DFT results

Crystal  Space group  Case  Method  Remark  Result
monoclinic ZrO$_{2}$  P2$_{1}$/c  complex formed by an oxygen vacancy defect and a magnesium substitutional on zirconium, charge -1, spin 1/2, on the O site with 3 Zr at a mean 2.09 Å, about C1 symmetry, nucleus: Mg with 6 O at 2.04 to 2.36 Å, part of the defect, 4.22 Å from the atom with the most spin  DD-PBE0 on HSE06 geometries  -  magnesium-25 quadrupole coupling constant eQV_zz/h 7.89 MHz; net spin within the atom's Voronoi cell 0.052 electrons
zero-bias junction of FE Hf$_{0.5}$Zr$_{0.5}$O$_{2}$(001) (Pca2_1) with C-terminated TiC(111) on both sides  -  8 cation planes thick, ordered alloy, rock-salt TiC strained to fit the film, single domain, polarization counted from cubic fluorite  RPBE on r2SCAN+rVV10 geometries  not checked against measurements; an electrode reconstructed; an interface reacted  E$_{z}$ in the film (+z along the out-of-plane polarization) 2.8 MV/cm
In-Ga-Zn oxide (amorphous, 10:1:1 metal atomic ratio)  -  O atom (bonded to 3 In and 1 Zn; 2.58 Å from the defect) at an O vacancy with one H 2.1 Å away (charge -1; as H on metal; the missing O was bonded to 3 In and 1 Zn; the metals nearest to the vacant site are In at 1.6 Å, In at 1.8 Å, Zn at 2.4 Å, In at 2.8 Å and In at 3.5 Å)  r²SCAN  such values missed their lab check; a learned potential made the glass; it may ionize in a larger cell; metals trap two of the electrons, and in HSE06 such forms are almost never as stable as charge +1  C_Q(¹⁷O) -2.78 MHz; electric field gradient asymmetry parameter 0.81
Cd-doped GaAlAs$_{2}$ (P-4m2, 3.12% of Al sites substituted, 3.4×10²⁰ cm⁻³)  -  ordered alloy, periodic dopants in charge state q = 0, undoped lattice parameters from r2SCAN, w/o SOC  r²SCAN  not checked against measurements  distance of the Fermi level below the top of the valence band when as many holes are added to the undoped host's rigid bands 0.122 eV; Fermi-level DOS of the undoped crystal in the rigid-band approximation (RBA) at the same hole density p 4.7e+21 per eV per cm³
non-crystalline TiO$_{2}$  -  one N2 molecule, at one cell's bottleneck, in a ring of 7 Ti and 7 O atoms, centred 1.51 Å from the nearest atom of the undisturbed glass, closest contact N to Ti 2.21 Å, at the transition state  r2SCAN+rVV10  a learned potential made the glass; bonds of the glass change; a lower path may be missing  guest harm. vib. freq. (highest, glass fixed) 2410 cm^-1; 2nd largest harmonic wavenumber of the guest species with the host immobilized 390 cm^-1; 3rd highest harmonic frequency of the guest (host atoms fixed) 350 cm^-1; 4th highest harmonic vibrational wavenumber of the guest in the rigid glass 320 cm^-1; 5th highest harmonic vibrational wavenumber of the guest in the rigid glass 260 cm^-1
o-HfO$_{2}$  Pca2$_{1}$  lanthanum substitutional on hafnium, total magnetic moment 2 μB for q = +1 and 1 μB for q = 0, metastable configuration at q = 0  HSE  the same atoms are lower as another defect; the carrier changes its orbital on the way; from an extrapolated curve; such barriers missed their lab check, and real ones can be far lower  classical barrier for hole capture at charge state 0 (configuration-coordinate diagram) 0.06 eV; Marcus activation energy for hole capture by the defect in charge state 0 0.07 eV
CdTe  -  complex formed by a hydrogen interstitial defect and a cadmium vacancy defect, charge -1, atom: Cd with 4 Te at 2.79 to 2.87 Å, 4.5 Å from the defect  r2SCAN ΔSCF  such values missed their lab check, which had only other elements  ΔBE(Cd 3d) vs. defect-free bulk -0.40 eV; Cd 3d BE shift due to initial-state effects, relative to the perfect lattice -0.40 eV; final-state contribution to the Cd 3d core-level shift relative to the perfect crystal 0.00 eV
amorphous Ga-Zn-O with Ga:Zn = 5:1  -  O atom (bonded to 3 Ga; 3.69 Å from the defect) at interstitial H (charge -1; as a hydroxyl; nearest metals Ga at 2.5 Å, Zn at 2.5 Å, Ga at 2.6 Å, Ga at 2.7 Å and Ga at 2.9 Å)  r²SCAN  such values missed their lab check; a learned potential made the glass; metals trap two of the electrons  C_Q(¹⁷O) 5.57 MHz; electric field gradient asymmetry parameter 0.39
Rh(111) with subsurface interstitial F  -  least strongly bound atom of the F adlayer (5.3 nm⁻², 3 per cell), lowest-energy site at a depth of 2.15 to 4.3 Å, other adatoms remaining on the surface  rev-vdW-DF2  this method missed its lab check on pure metals; a host atom moved far off its site; metastable, as a structure with a displaced host atom lies lower  energy with respect to surface-adsorbed F 4.69 eV
solid Re(C5HMe4)O3 (C5HMe4 has SMILES Cc1c(C)c(C)[cH-]c1C)  -  molecular crystal, space group P21/c  rev-vdW-DF2  this method missed its lab check on differences between like compounds; this functional's sublimation energies depend on the pseudopotentials  sublimation energy excluding zero-point and thermal contributions 126.1 kJ mol⁻¹; molar sublimation enthalpy Δ_subH_m(298 K) 120.4 kJ mol⁻¹; negative of the intermolecular contribution to the lattice energy (−U$_{inter}$) 130.3 kJ mol⁻¹; molecular relaxation energy (gas-phase minimum minus isolated molecule at its crystal geometry) -4.2 kJ mol⁻¹
Ta$_{4}$N$_{3}$  I4/mmm  osmium interstitial defect, vacancy-ordered B1 superstructure  r²SCAN  -  net Bader charge of osmium -1.51 e; local magnetic moment on Os 0 μ_B; Ω$_{rel}$ 18.7 Å³; shortest osmium-tantalum distance 2.32 Å
the reaction Ir(hfac)(CO)2* → Ir(hfac)(CO)* + CO* on Ir(211) precovered with 7.7 O per nm²  -  1.82 nm² cell, hfac: hexafluoroacetylacetonate  RPBE//rev-vdW-DF2  the barrier may be far too high, as the path may not begin at the reactant's lowest pose  E$_{a}$,app (from the gas-phase reactant) 2.12 eV